{"compound": "Cs5AuO2Te", "space_group": "P4/mmm", "method": "PBEsol", "remark": "without LO-TO splitting", "top optical phonon [cm-1]": 573}
{"compound": "Cu2NiSiO4", "space_group": "P2/m", "system": "+1.6% uniaxial strain along [001], other dimensions held", "method": "PBE0", "remark": "without LO-TO splitting", "top optical phonon [cm-1]": 776}
{"compound": "ordered Cd0.5Mg0.5S", "space_group": "P4/mmm", "method": "HSE06", "remark": "without LO-TO splitting", "top optical phonon [cm-1]": 275}
{"compound": "ordered AlAs0.5Sb0.5", "space_group": "P-4m2", "system": "(001) in-plane biaxial strain of +1.2%", "method": "r2SCAN", "remark": "without LO-TO splitting", "top optical phonon [cm-1]": 357}
{"compound": "ordered Sr0.25Ca0.75O", "space_group": "Pm-3m", "system": "(001) in-plane biaxial strain of +3%", "method": "PBEsol", "remark": "without LO-TO splitting", "top optical phonon [cm-1]": 421}
{"compound": "GaTa4Si", "space_group": "I422", "method": "MACE-MPA-0 (machine-learned potential)", "remark": "without LO-TO splitting", "top optical phonon [cm-1]": 316}
{"compound": "ordered Ga0.25Al0.75N", "space_group": "R3m", "system": "under an applied pressure of 4 GPa", "method": "r2SCAN", "remark": "without LO-TO splitting", "top optical phonon [cm-1]": 862}
{"compound": "Pd2CaAsP3", "space_group": "Imm2", "system": "(001) in-plane biaxial strain of +2.4%", "method": "PET-OMat-S (machine-learned potential)", "remark": "without LO-TO splitting", "top optical phonon [cm-1]": 430}
{"compound": "ordered Cs0.5Rb1.5CuO2", "space_group": "Amm2", "method": "SevenNet-l3i5 (machine-learned potential)", "remark": "without LO-TO splitting", "top optical phonon [cm-1]": 776}
{"compound": "rock-salt TaC", "system": "ε = +3% along [111], all other strain components zero", "method": "PET-MAD-S 1.6 (machine-learned potential)", "remark": "without LO-TO splitting", "top optical phonon [cm-1]": 486}
{"compound": "AgV", "space_group": "Pmma", "method": "PBEsol", "remark": "without LO-TO splitting", "top optical phonon [cm-1]": 228}
{"compound": "PtTi2W", "space_group": "P4/mmm", "method": "PET-OMAD-S (machine-learned potential)", "remark": "without LO-TO splitting", "top optical phonon [cm-1]": 266}
{"compound": "MnMgSe2", "space_group": "Cm", "method": "PET-OMat-S (machine-learned potential)", "remark": "not the ground state; without LO-TO splitting", "top optical phonon [cm-1]": 280}
{"compound": "Al5In2Sb7", "space_group": "R3m", "method": "PBEsol", "remark": "without LO-TO splitting", "top optical phonon [cm-1]": 321}
{"compound": "Mg2Cd3SeTe4", "space_group": "R3m", "method": "PET-MAD-S 1.6 (machine-learned potential)", "remark": "without LO-TO splitting", "top optical phonon [cm-1]": 306}
{"compound": "Ga2AlP2Sb", "space_group": "Cm", "system": "(100) in-plane biaxial strain of +2%", "method": "r2SCAN", "remark": "without LO-TO splitting", "top optical phonon [cm-1]": 414}